First-principles data

Pd3Au [I4/mmm, no. 139], at 8 GPa
functional: HISS
remark: doubtful: it relaxed to a cell whose proportions differ from the given one's by over 8%
density of states N(E) averaged over approximately E_F ± 0.2 eV: 0.649 states/eV per atom
mean Fermi speed: 5.385 10⁵ m/s

Hf2IrNi3 [R-3m]
functional: rSCAN
density of states N(E) averaged over approximately E_F ± 0.2 eV: 0.726 states/eV per atom